First-principles data

We ran HSE06//r²SCAN+rVV10 on the reaction I(g) → I(surface) on initially clean InP(110) after adsorption of 2.7 I atoms per nm² (in-plane supercell area: 1.47 nm2) (remark: r2SCAN+rVV10 missed its lab check on metals; a rebuilt layer, which a real surface needn't reach) and found that its mean reaction energy (from zero up to this coverage) is -2.21 eV.
We ran rev-vdW-DF2//r²SCAN+rVV10 on the reaction HI(g) → I(surface) + 1/2 H2(g) on I-adsorbed Nb(110) (θ = 1.1 I/nm², initially adsorbate-free surface) (in-plane supercell area: 0.92 nm2) (remark: r2SCAN+rVV10 missed its lab check) and found that its mean reaction energy (from zero up to this coverage) is -2.92 eV.
When the reaction 1/2 F2(g) → F(surface) on initially bare Au(100), after adsorbing 11.9 F per nm² (1.34 nm² cell) is calculated with RPBE//r²SCAN+rVV10 (remark: r2SCAN+rVV10 missed its lab check; a rebuilt layer, which a real surface needn't reach), the mean reaction energy (from zero up to this coverage) is -1.41 eV and the mean reaction energy (from 8.9 per nm² up to this coverage) is -1.13 eV.
We ran r²SCAN+rVV10 on the reaction HF(g) → HF(surface, split or whole) on initially bare diamond(100), with symmetric dimers (2×1), after adsorbing 4.0 HF per nm² (in-plane supercell area: 1.01 nm2) (remark: this method missed its lab check on metals; r2SCAN+rVV10's magnetism here may be an artefact) and found that its mean reaction energy (from zero up to this coverage) is -3.30 eV and its mean reaction energy (from 1.0 per nm² up to this coverage) is -3.31 eV.
We ran rev-vdW-DF2//r²SCAN+rVV10 on the reaction O(surface) + 1/2 S2(g) → S(surface) + 1/2 O2(g) on initially bare α-Al2O3(1-102), after replacing 6.6 O per nm² by S (in-plane supercell area: 1.22 nm2) (remark: not checked against measurements; a rebuilt layer, which a real surface needn't reach) and found that its mean reaction energy (from zero up to this coverage) is 2.33 eV.
We ran RPBE//r²SCAN+rVV10 on the reaction H2O(g) → O(surface) + H2(g) on Ge(100)-(2×1), with one Cl on each dimer atom, after adsorbing 1.6 O per nm² (1.28 nm² cell) (remark: r2SCAN+rVV10 missed its lab check on metals; a rebuilt layer, which a real surface needn't reach) and found that its mean reaction energy (from zero up to this coverage) is 0.50 eV.
When the reaction 1/2 Cl2(g) → Cl(surface) on β-Si₃N₄(101̄0) (clean starting surface, Cl(ads) surface density 6.0 nm⁻²) (in-plane supercell area: 1.32 nm2) is calculated with r²SCAN+rVV10 (remark: not checked against measurements; a rebuilt layer, which a real surface needn't reach), the mean reaction energy (from 4.5 per nm² up to this coverage) is -1.05 eV.
When the reaction 1/2 S2(g) → S(surface) on rearranged form of bare C54-TiSi2(001), after adsorbing 15.3 S per nm² (1.57 nm² cell) is calculated with r²SCAN+rVV10 (remark: not checked against measurements; a rebuilt layer, which a real surface needn't reach), the mean reaction energy (from zero up to this coverage) is -2.08 eV and the mean reaction energy (from 11.5 per nm² up to this coverage) is -1.78 eV.
When the reaction NH2(surface) + HBr(g) → Br(surface) + NH3(g) on (0001) surface of GaN, three quarters of its topmost gallium atoms capped by NH₂ and the remainder by NH₃, after exchanging 1.0 NH₂ per square nanometer for bromine (in-plane supercell area: 1.05 nm2) is calculated with RPBE//r²SCAN+rVV10 (remark: not checked against measurements; the polar slab has an unscreened field), the mean reaction energy (from zero up to this coverage) is -1.13 eV.
When the reaction H2O(g) → O(surface) + H2(g) on O-adsorbed Ag(111) (θ = 3.5 O/nm², initially adsorbate-free surface) (in-plane supercell area: 0.86 nm2) is calculated with rev-vdW-DF2//r²SCAN+rVV10 (remark: r2SCAN+rVV10 missed its lab check), the mean reaction energy (from zero up to this coverage) is 1.94 eV.
When the reaction NH3(g) → N(surface) + 3/2 H2(g) on N-adsorbed W(110) (θ = 7.1 N/nm², initially adsorbate-free surface) (in-plane supercell area: 0.85 nm2) is calculated with rev-vdW-DF2//r²SCAN+rVV10 (remark: r2SCAN+rVV10 missed its lab check), the mean reaction energy (from zero up to this coverage) is -1.01 eV.
When the reaction 1/2 H2(g) → H(surface) on wurtzite ZnO(101̄0) with 8.9 H/nm² adsorbed on the bare surface (in-plane supercell area: 1.34 nm2) is calculated with rev-vdW-DF2//r²SCAN+rVV10 (remark: not checked against measurements), the mean reaction energy (from 6.0 per nm² up to this coverage) is -0.23 eV.